DFT results

PBEsol+D3 predicts that rhombohedral MgHg2ZnTe4 [#160] (30% unlike-species pairs, R3m ordering) (remark: doubtful: it includes the strain energy of another functional's geometry) has an energy measured from that of the R3m ordering with an unlike-pair fraction of 40% of -1.142 meV per atom.
LDA gives CuCPS [Cm] (remark: doubtful: it includes the strain energy of another functional's geometry) an energy measured from that of the R3m ordering with an unlike-pair fraction of 40% of -47.69 meV per atom.
r2SCAN+D3(BJ)-ATM+SOC predicts that ZrTeFI [Pm] (remark: doubtful: it includes the strain energy of another functional's geometry) has an energy measured from that of the R3m ordering with an unlike-pair fraction of 40% of 14.40 meV per atom.
r2SCAN+rVV10 gives Ge2SeTe [Pm] an energy measured from that of the R3m ordering with an unlike-pair fraction of 40% of 2.131 meV per atom.
SevenNet-l3i5 (machine-learned potential) gives rhombohedral BaSrLa2N2O2 [#160] (20% unlike-species pairs, R3m ordering) an energy measured from that of the R3m ordering with an unlike-pair fraction of 40% of 8.531 meV per atom.